DFT results

Task: estimate the HSE06 on r2SCAN geometries result for an O atom (bonded to 2 In and 1 Ga at 1.78 to 2.12 Å) in a-In-Ga-O (cation ratio In:Ga = 1:2) (defect-free, quenched sample 8) (remark: such values missed their lab check; a learned potential made the glass).
Answer: electric quadrupole coupling constant C_Q of the O-17 nucleus 5.86 MHz

Task: estimate the HSE06 on r2SCAN geometries result for an O atom (bonded to 3 In and 1 Ga; 3.76 Å from the defect) at an O vacancy holding one H (charge -1; as H on metal; the missing O was bonded to 2 In and 1 Ga; nearest metals Ga at 1.9 Å, In at 2.1 Å, In at 2.3 Å, In at 3.2 Å and Ga at 3.3 Å) in amorphous In-Ga oxide (In:Ga = 2:1) (remark: such values missed their lab check; a learned potential made the glass; metals trap two of the electrons, and in HSE06 such forms are almost never as stable as charge +1).
Answer: electric quadrupole coupling constant C_Q of the O-17 nucleus -1.48 MHz